Formula & Case & Method & Remark & Result \\
\hline
elementary step SiI3N(C(CH3)(NCH3))(CH3)* → I* + SiI2N(C(CH3)(NCH3))(CH3)* over Si-terminated RhSi(011) (structure type MnP, b < a < c setting) & - & harmonic transition-state theory on optB88-vdW//rev-vdW-DF2 & the same calculation in rev-vdW-DF2 missed its lab check on barriers & log10 of the backward rate constant in s⁻¹ (300 °C, per site at unit coverages) -4.4; log10 of the reaction probability per collision from the gas (300 °C) 0.0 \\
Mo(NH3)(CO)2* → Mo(NH3)(CO)* + CO* on the Mo/N-terminated β-Mo2N(001) surface & - & harmonic transition-state theory on optB88-vdW//rev-vdW-DF2 & the same calculation in rev-vdW-DF2 missed its lab check on barriers; no saddle, as the path falls straight to the products & log10 of the backward rate constant in s⁻¹ (300 °C, per site at unit coverages) 11.4 \\
formation of CHC* and C* from CCHC* on the Si/Ti termination of C54-TiSi2(131) (cell axes ordered a < b < c) & - & harmonic transition-state theory on r2SCAN+rVV10//rev-vdW-DF2 & the same calculation in rev-vdW-DF2 missed its lab check on barriers; the surface itself rearranges; the barrier may be too low, as DFT didn't follow the whole path & log10 of the backward rate constant in s⁻¹ (300 °C, per site at unit coverages) 4.4 \\
SiI2(CH3)2* dissociation to SiI(CH3)2* + I* at the (111) surface of copper & - & harmonic transition-state theory on r2SCAN+rVV10//rev-vdW-DF2 & the same calculation in rev-vdW-DF2 missed its lab check on barriers; an adsorbate has partly split & log10 of the backward rate constant in s⁻¹ (300 °C, per site at unit coverages) -5.9 \\
hydrogen transfer to the surface (C2H2* → CHC* + H*) on θ-CuAl2(001) with Al termination and an initial O adatom density of 13.7 nm⁻² & slab cell with a surface area of 1.46 nm² & harmonic transition-state theory on optB88-vdW//rev-vdW-DF2 & the same calculation in rev-vdW-DF2 missed its lab check on clean surfaces' barriers; the surface itself rearranges; the layer rearranges into a lower form than its reference; the layer has a lower arrangement that the search missed; counts from the reactant's rearranged layer; may include a further rebuilding of the surface & log10 of the backward rate constant in s⁻¹ (300 °C, per site at unit coverages) -8.2 \\
BHOH* dissociation to BOH* + H* at the (0001) surface of ruthenium & - & harmonic transition-state theory on RPBE//rev-vdW-DF2 & - & log10 of the backward rate constant in s⁻¹ (300 °C, per site at unit coverages) 11.1 \\
Co(CO)(NO)(ads) → Co(CO)(ads) + NO(ads) on Co(0001) & - & harmonic transition-state theory on r2SCAN+rVV10//rev-vdW-DF2 & the same calculation in rev-vdW-DF2 missed its lab check on barriers & log10 of the backward rate constant in s⁻¹ (300 °C, per site at unit coverages) 11.4 \\
CH3C(ads) → CH2C(ads) + H(ads) on Si-terminated tetragonal MoSi2(112) & - & harmonic transition-state theory on RPBE//rev-vdW-DF2 & the surface itself rearranges & log10 of the backward rate constant in s⁻¹ (300 °C, per site at unit coverages) 4.0 \\
dissociation of adsorbed SiCl3I into SiCl3* and I* on Si-terminated TaSi2(10-12) & - & harmonic transition-state theory on rev-vdW-DF2 & this method missed its lab check on barriers; the surface itself rearranges & log10 of the backward rate constant in s⁻¹ (300 °C, per site at unit coverages) -1.8 \\
the reaction SiBr4* → SiBr3* + Br* on Si-terminated TiSi(210) (axes b < c < a) & - & harmonic transition-state theory on RPBE//rev-vdW-DF2 & the saddle is mainly another motion than the bond's breaking & log10 of the backward rate constant in s⁻¹ (300 °C, per site at unit coverages) -4.0; log10 of the reaction probability per collision from the gas (300 °C) -8.5 \\
SiH2Cl2* dissociation to SiH2Cl* + Cl* at the (111) surface of nickel & - & harmonic transition-state theory on r2SCAN+rVV10//rev-vdW-DF2 & the same calculation in rev-vdW-DF2 missed its lab check on barriers; it probably has a faster way to split; only an estimate, as no saddle converged; a reactant or product has no intact minimum & log10 of the backward rate constant in s⁻¹ (300 °C, per site at unit coverages) -7.9 \\
SiH3OC(CH3)(CHC(CH3)(O))(a) fragmentation to acac(a) + SiH3(a) on (011)-oriented PtSi with a terminating layer of Si (axes chosen so that b < a < c) & acac: acetylacetonate & harmonic transition-state theory on optB88-vdW//rev-vdW-DF2 & the same calculation in rev-vdW-DF2 missed its lab check on barriers; the saddle is mainly another motion than the bond's breaking & log10 of the backward rate constant in s⁻¹ (300 °C, per site at unit coverages) 0.2; log10 of the reaction probability per collision from the gas (300 °C) 0.0 \\
the reaction SiH4* → SiH3* + H* on Rh(111) precovered with 1.9 acac per nm² & 1.57 nm² cell, acac: acetylacetonate & harmonic transition-state theory on RPBE//rev-vdW-DF2 & an adsorbed state may be short-lived; the saddle is mainly another motion than the bond's breaking & log10 of the backward rate constant in s⁻¹ (300 °C, per site at unit coverages) -3.9 \\
step in which surface-bound Al(CH3CH(CH2)CH3)2 and TiBr4 react to leave Al(CH3CH(CH2)CH3)2Br and TiBr3 bound to the aluminum-terminated (110) face of gamma-TiAl & - & harmonic transition-state theory on rev-vdW-DF2 & this method missed its lab check on barriers; the program warned about an electronic state; close to its periodic image, so may depend on the cell's size & log10 of the backward rate constant in s⁻¹ (300 °C, per site at unit coverages) 12.0 \\
the reaction SiH2Cl2* → SiHCl2* + H* on Ir(111) & - & harmonic transition-state theory on optB88-vdW//rev-vdW-DF2 & the same calculation in rev-vdW-DF2 missed its lab check on barriers; it probably has a faster way to split; no saddle, as the path falls straight to the products; a reactant or product has no intact minimum & log10 of the backward rate constant in s⁻¹ (300 °C, per site at unit coverages) 2.9 \\
fragmentation of adsorbed SiI3N(CH3)2 into N(CH3)2 and SiI3 adspecies on Si-terminated Mo3Si(110) & - & harmonic transition-state theory on rev-vdW-DF2 & this method missed its lab check on barriers & log10 of the backward rate constant in s⁻¹ (300 °C, per site at unit coverages) -0.4; log10 of the reaction probability per collision from the gas (300 °C) 0.0 \\